Computed values

Formula  Space group  System  Method  Remark  Result
periclase (MgO)  -  titanium-sodium pair (Ti_{Mg}–Na_{Mg}), charge -1, spin 1, about C2v symmetry, nucleus: O with 6 Mg at 2.08 to 2.13 Å, 4.72 Å from the atom with the most spin, mean of 4 alike  PBEsol on HSE06 geometries  -  isotropic ¹⁷O hyperfine coupling a -0.93 MHz; axial ¹⁷O hyperfine coupling b (A∥ = a + 2b) -0.12 MHz; quadrupole coupling eQVzz/h of ¹⁷O 0.22 MHz; net spin on the atom (in its Voronoi cell) 0.001 electrons
4H-SiC  -  phosphorus-magnesium pair (P_{Si}–Mg_{Si}), 4H polytype, charge 0, spin 1/2, on the quasi-cubic site of Si and the quasi-cubic site of Si, about C1 symmetry, nucleus: C with 3 Si at 1.85 to 1.87 Å and 1 Mg at 2.19 Å, with the most spin  r2SCAN on HSE06 geometries  in a test radical the isotropic part was over 25% off the all-electron value  isotropic ¹³C hyperfine coupling a 79.0 MHz; axial ¹³C hyperfine coupling b (A∥ = a + 2b) 49.4 MHz
one H bound in an O vacancy of amorphous InGaSnZnO (atomic ratio In:Ga:Sn:Zn = 2:1:1:2)  -  -  HSE06  a learned potential made the glass; not checked against measurements; leaves out levels buried in the valence band; some of its traps are shallow in r2SCAN, and may ionise in a larger cell  standard deviation over sites of the filled Kohn-Sham defect level (charge -1) 0.38 eV
diamond cubic Si  Fd-3m  Al on Si's site next to interstitial Fe, net spin 4 μB at charge +1 and 3 μB at charge 0  HSE06  from an extrapolated curve; such barriers missed their lab check, and real ones can be far lower  classical capture barrier from the configuration-coordinate curves (hole capture at charge 0) 0.02 eV
vacant Ga site holding 3 added H near the interface between amorphous SiO2 and the amorphous InGaZnO4 beneath it  -  2.6 Å from interface 1 on the amorphous InGaZnO4 side  r2SCAN  one site in one model; includes a wider rearrangement of the stack; not checked against measurements  binding energy (positive if bound) relative to 3 free H atoms (charge +1 before and after) 12.78 eV; binding energy (positive if bound) relative to 3 free H atoms (charge 0 before and after) 14.29 eV; binding energy (positive if bound) relative to 3 free H atoms (Fermi level at mid-gap of amorphous InGaZnO4) 13.59 eV; binding energy (positive if bound) relative to 3 free H atoms (Fermi level at the CBM of amorphous InGaZnO4) 11.32 eV
[Y(C2O4)(OH)(H2O)5] dissolved in water  -  dodecahedral, singlet, ligand bound by 2 carboxyl O; ligand, in any protonation state: oxalate  ωB97M-V/SMD//B3LYP-D4 with no outer waters  -  HOMO energy -9.652 eV; LUMO energy (may be a diffuse state) 0.519 eV; continuum solvation energy -344.8 kJ/mol; dipole moment 26.08 D
gaseous B(vinyl)3  -  name: trivinylborane  G0W0@ωB97X-D3(BJ)//ωB97X-D3(BJ)  -  binding energy of occupied level 7 (counted from the highest, with levels of like energy grouped) 16.0 eV; binding energy of occupied level 8 (counted from the highest, with levels of like energy grouped) 16.3 eV; binding energy of occupied level 9 (counted from the highest, with levels of like energy grouped) 19.0 eV; binding energy of occupied level 10 (counted from the highest, with levels of like energy grouped) 19.6 eV
Ru substituting for Ti at the coincidence interface of C54 TiSi2(001) with Ti-terminated TiN(111)  -  one solute atom per 1.38 nm², matched at 7:19 surface cells, rotated by 4.2°, TiN strained by -3.1% and -3.6%, with a the shortest axis and c the longest  RPBE  the same calculation in r2SCAN missed its lab check; an idealized interface, with no sites tried inside the TiN; the host has moments that may be an artifact; the interface was relaxed in a higher electronic state; the conductor would break within itself first  Rice-Wang change in the work of separation per solute atom (negative if embrittling) (solute on the TiSi2 fracture surface) 0.08 eV
rutile GeO2  P42/mnm  As on Ge's site next to Ga on Ge's site, charge 0, atom: Ga with 6 O at 1.92 to 1.97 Å, part of the defect  PBEsol ΔSCF on r2SCAN geometries  such values missed their lab check, which had only other elements  core-level Ga 2p binding-energy shift (relative to Ga on Ge's site at charge -1) 0.45 eV
B on an interstitial site of the Si-terminated NiSi2(111) / N-terminated TiN(111) coincidence interface  -  A = 0.88 nm² per solute, coincidence lattice of 7:12 surface meshes, azimuthal rotation 10.9°, TiN strained by -2.8% and -2.8%  RPBE  the same calculation in r2SCAN missed its lab check; an idealized interface, with no sites tried inside the TiN; the conductor would break within itself first; the fracture surfaces are metastable  Rice-Wang change in the work of separation per solute atom (negative if embrittling) (solute on the TiN fracture surface) -2.19 eV
a free-standing (111) film of 6 cation layers cut from monoclinic (P21/c) HfO2  -  bare, doped with 1 Ti for Hf per 49 Å² cell, dopants in the outermost cation layer  r2SCAN+rVV10  not checked against measurements  solution energy (taking up rutile TiO2 and giving off monoclinic HfO2) -0.012 eV per Ti; change on doping in the vacuum-level step (face near the dopants minus far face) 0.25 eV
single Se atom interacting with a perfect free-standing monolayer of 1H-WSe2  -  -  HSE06-D3(BJ) on r2SCAN+rVV10 geometries  barely checked against measurements  binding energy (at its deepest site, against the free atom, positive if bound) 1.41 eV
gas-phase dissociation CrO2(OH)(OiPr) → CrO2(OiPr) + OH  -  -  ωB97M-V//ωB97X-D3(BJ)  not checked against measurements; the double hybrid and the other functionals disagree  bond dissociation energy at 0 K 3.23 eV
amorphous In-Ga-Zn oxide (In:Ga:Zn = 10:1:1)  -  Ga atom (bonded to 4 O at 1.82 to 1.87 Å), defect-free, quenched sample 7  HSE06 on r2SCAN geometries  such values missed their lab check; a learned potential made the glass  quadrupole coupling C_Q of ⁷¹Ga -11.2 MHz
one O atom on free-standing monolayer h-BN with a four-atom hole (one N and its three neighbours) whose 6 rim atoms are replaced by O  -  -  r2SCAN+rVV10  not checked against measurements; roughly relaxed, and needn't be a minimum or a saddle  energy relative to the free atom (held at the neck of the widest channel) -0.19 eV
single Ag interstitial in H-free a-SiOC containing 9% C  -  charge state 0, averaged over cells  PBEsol on r2SCAN geometries  not checked against measurements; the glass is a bond-switching model; a lower path may be missing  barrier to migrate 10 Å from its lowest site 0.73 eV
interstitial oxygen in amorphous gallium zinc oxide (Ga:Zn = 1:2)  -  where the defect of charge 0 is a peroxide species, first O coordinated to Ga at 1.86 Å and Zn at 2.09 Å, second to Zn at 1.91 and 2.12 Å, EF at the bottom of the conduction band, with respect to 1/2 O2  HSE06  a learned potential made the glass; not checked against measurements, and a related check on crystals missed; a single hole may be bound too weakly; one site in one model; includes a lasting rearrangement of the glass; a lower form of another sort isn't counted  formation energy (charge -1) 0.15 eV
CHF3 adsorbed on fluorinated bixbyite Y2O3(111) with 3.1 bridging F per nm²  -  associative (non-dissociative) adsorption at 0.52 nm⁻²  r2SCAN+rVV10  -  net Bader charge on the adsorbate -0.02 e; vacuum level shift on adsorption -0.05 eV
amorphous In-Ga-Zn-O (In:Ga:Zn = 1:4:1)  -  Ga atom (bonded to 5 O; 2.49 Å from the defect) at interstitial H (charge -1; as a hydroxyl; nearest metals Ga at 2.5 Å, Zn at 2.7 Å, In at 2.7 Å, Ga at 3.0 Å and In at 3.0 Å)  r2SCAN  not checked against measurements; a learned potential made the glass; it may ionize in a larger cell; metals trap two of the electrons, and in HSE06 such forms are almost never as stable as charge +1; includes a lasting rearrangement of the glass; without the cell's charged background, about 0.2 eV higher per unit of positive charge; with the core hole its sign may differ  initial-state Ga 1s binding-energy shift (relative to its element's mean in the defect-free film) 0.27 eV; initial-state Ga 1s binding-energy shift (relative to the same atom without the defect) -0.07 eV
Ir(CH2CHCH2)3* → Ir(CH2CHCH2)2* + CH2CHCH2* on Ir(111) with 3.1 CH2CHCH2/nm² preadsorbed  -  A = 1.61 nm²  harmonic transition-state theory on rev-vdW-DF2  this method missed its lab check on clean surfaces' barriers; any barrier to entering the layer is left out; may be too fast, as any rise to the separated fragments isn't counted  log10 of the reaction probability per collision from the gas (300 °C, if the layer doesn't block it) -1.5
anatase TiO2 with 1 Be for Ti and 1 interstitial Be in 16 formula units  -  lowest arrangement found, stress-free, space group P1, the ideal anatase cell's axes a ≤ b  LDA  the same calculation in r2SCAN+rVV10 missed its lab check; the cell is polar, so this may be a frozen ferroelectric's response  soft-mode share of the ionic permittivity along c 0.19
HfO2(001) (monoclinic, aminated, 3.8 bridging NH2 + 3.8 bridging OH per nm²)  -  C atom (in C7H5CoO2; bonded to H, 2 C and Co; one of 5 alike) of reacted CoCp(CO)2 (turned into C7H7CoNO2 (with NH2 from the slab, on Hf)), surface coverage 0.95 nm⁻²  r2SCAN ΔSCF on r2SCAN+rVV10 geometries  its lab check passed, but had no case like this; the surface is metastable, as it has a lower form; other products may be lower; less sure, as electrons probably drifted into a level that the hole pulls down  core-level C 1s binding energy (from the vacuum level of the adsorbate-free surface, calibrated to one measured line) 289.13 eV
Zn2SnO4 (P4122) with Ga/(Ga+Zn) = 3.12% (7.7×10²⁰ cm⁻³)  -  charge-neutral periodic doping, site bonded to 6 oxygen atoms, cell fixed to the undoped r2SCAN lattice, dopant site symmetry 2, no spin-orbit interaction  TASK on r2SCAN geometries  the same calculation in HSE06 missed its lab check; another form is close in energy, and other methods may prefer it  Fermi level above the valence band edge 3.713 eV; rise of the absorption edge 0.812 eV; optical effective mass of the electrons 0.415 m_e; unscreened plasma energy 1.60 eV
the reaction CCHCHO* → CHCHC* + O* on Pt(111)  -  -  rev-vdW-DF2  not checked against measurements  reaction energy (each species adsorbed separately) 0.84 eV